First-principles data

RS-DDH predicts that a Na substitutional on Li (NaLi) (site 2 of 2) in cesium lithium gallium oxide Cs2Li3GaO4 (Ibam) (1 out of 12) has a calculated widest DOS gap near the Fermi level EF of 6.587 eV and a calculated E_LUMO − E_HOMO of 6.587 eV.
r2SCAN meta-GGA predicts that a Sb substitutional on N (SbN) (site 1 of 8) in scandium indium nitride ScInN2 (R3m) (1 out of 24) has an a-axis length of 3.299 Å, a c of 63.86 Å, a doped-site bond distance d_avg, averaged over the 6 nearest neighbours of 2.602 Å and a ΔV_atom/V_atom of 4.545 %.
LAK predicts that a Nb substitutional on Sb (NbSb) in Pd2SbTe3 (P-3) (1 out of 6) (remark: doubtful: it includes the strain energy of another functional's geometry) has a ΔE_sub of 1.13 eV.
r2SCAN meta-GGA gives the (11-20) surface of Ti-Ir-Pt compound TiIrPt (P63/mmc) (slab thickness = 8.7 Å) a N(E) within ~0.2 eV of EF of 0.618 states/eV per atom.
r2SCAN meta-GGA gives the (101) surface of Hf-Ni-Al compound Hf4NiAl (P4/mcc) (slab thickness = 8.1 Å) a surface energy of 1.94 J m⁻².
r2SCAN meta-GGA predicts that Li substituting for Ga in MgLa2Ga2 (P4/mbm) (1 in 12) has a ΔE_sub of 1.29 eV.
HSE06 hybrid DFT gives a neutral H interstitial in Hf3PdNiAuAl3 (P3) (27-atom cell) a N(E) within ~0.4 eV of EF of 0.351 states/eV per atom.
r2SCAN meta-GGA predicts that the chalcopyrite BeGeAs2(110) surface (slab thickness = 7.6 Å) has an electron affinity (EA) of 4.71 eV.
HSE06 hybrid DFT gives a neutral In-on-Ga antisite (next to 2 P and 2 Sb) in InGa2P2Sb (Cm) (36-atom cell) a calculated widest DOS gap near the Fermi level EF of 1.127 eV and a calculated E_LUMO − E_HOMO of 1.127 eV.
MACE-MPA-0+D3(BJ) (machine-learned potential) gives a neutral missing Ti atom (VTi) (site 2 of 2) in titanium tin sulfide TiSnS4 (P3m1) (36-atom supercell, referenced to the pure elements) a defect formation energy of 5.06 eV.
HSE06+D3(BJ) gives Cl substituting for O in BaP2O4H4 (Ccce) (1 in 16) (remark: doubtful) a calculated widest DOS gap near the Fermi level EF of 2.334 eV.
GGA-PBEsol gives an Ag substitutional on Ir (AgIr) in barium iridium nickel silicide BaIrNiSi2 (I-4m2) (1 out of 5) a N(E) within ~0.4 eV of EF of 0.566 states/eV per atom.
optB88-vdW gives the Ru-Rh-Pt-Al compound RuRhPt2Al4 (P4mm) a N(E) within ~0.4 eV of EF of 0.290 states/eV per atom.
rev-vdW-DF2 gives Se substituting for S (site 1 of 4) in Zr2TiVS8 (P-3m1) (1 in 24) a net μ_spin per cell of 3.059 Bohr magnetons and a maximum local spin moment of 1.111 Bohr magnetons.
HSE06 hybrid DFT gives the (110) surface of AgAsO3 (C2/m) (12.2 Å film) (remark: doubtful: it includes the strain energy of another functional's geometry) a surface energy of 0.51 J m⁻².
HISS predicts that a Nb substitutional on Ge (NbGe) in pyrite-type GeN2 (Pa-3) (1 out of 16) (remark: doubtful) has a calculated widest DOS gap near the Fermi level EF of 2.438 eV.
GGA-PBEsol gives the cesium uranium iodide Cs2UI6 (Fm-3m) a formation enthalpy of -1.35 eV per atom.
HISS predicts that the (11-20) surface of SrTiF6 (R-3m) (7.2 Å film) has an electron affinity (EA) of 3.93 eV.
GGA-PBEsol gives Ca2SnS3O (Pmc21) (remark: doubtful: the cell and its end members may not have kept one structure) an alloy formation enthalpy from the Pbam parent compounds Ca2SnO4 and Ca2SnS4 of 165.9 meV per atom.
PET-OMat-S (machine-learned potential) gives the magnesium hafnium sulfide MgHf2S4 (C2/m) a lowest optical phonon frequency at Γ (imaginary shown as negative) of 91.51 cm-1.
MACE-MPA-0 (machine-learned potential) predicts that the (0001) surface of CoTiO3 (R-3) (4.6 Å film) has a surface energy of 0.93 J m⁻².
r2SCAN meta-GGA predicts that the (110) surface of Mg3HfPd4 (P4/mmm) (11.5 Å film) has an avg. NN distance rNN of 2.699 Å, a distance between the top and bottom atomic planes of the slab of 9.321 Å and a minimum nearest-neighbour distance of 2.609 Å.
r2SCAN meta-GGA predicts that a K substitutional on Sr (KSr) in strontium magnesium germanide SrMg4Ge3 (P4/mmm) (1 out of 4) has an a-axis length of 4.552 Å, a c of 8.766 Å, a doped-site bond distance d_avg, averaged over the 16 nearest neighbours of 3.532 Å and a ΔV_atom/V_atom of 0.505 %.
r2SCAN+SOC predicts that the (110) surface of WPt5Cu4 (P4/mmm) (7.8 Å film) has a N(E) within ~0.2 eV of EF of 0.652 states/eV per atom.